Calculated properties

1. freestanding (-111)-oriented monoclinic Hf0.5Zr0.5O2 (P21/c) thin film with a thickness of 5 cation layers, Hf and Zr in alternate planes, with 4 × (O replaced by NH) on each face per 44 Å² cell: r²SCAN+rVV10 (remark: not checked against measurements) cation layer 1 effective coordination number (layers numbered from the surface, mean of top and bottom) 5.9, cation layer 2 effective coordination number (layers numbered from the surface, mean of top and bottom) 6.8, cation layer 3 effective coordination number (layers numbered from the surface, mean of top and bottom) 6.7